Simulation summary

crystal & space group & method & B$_{0}$ [GPa] \\
\hline
orthorhombic Fe$_{3}$In$_{2}$B$_{2}$ & Cmmm & MACE-MPA-0 (machine-learned potential) & 121 \\